Computed values

Formula; Space group; Theory; Remark; Enthalpy of mixing ΔH_mix from the I4/mmm end members Mn8Co and Cr8Co [meV per atom]
Mn2Cr6Co; Immm; MACE-MPA-0 (machine-learned potential); doubtful: the cell and its end members may not have kept one structure; 40.92